Computed values

DFT-PBEsol predicts that lithium metagermanate (space group Cc, monoclinic) has a conduction-band effective mass of 0.50 m_e.